DFT results

r²SCAN+rVV10 gives a surface Co atom (bonded to 9 Co, and to Cl of the adsorbate; 0.1 Å above the adsorbate-free surface's top heavy atom; one of 5 alike) beside the adsorbed product of the step TiCl4 → TiCl3* + Cl* on bare Co(0001) (coverage 1.19 per nm²) (remark: the product may have lower forms) a Co-Co bond length (min) of 2.44 angstrom, a largest bonded Co–Co distance of 2.51 angstrom and a substrate–adsorbate bond distance d(Co–Cl) of 2.58 angstrom.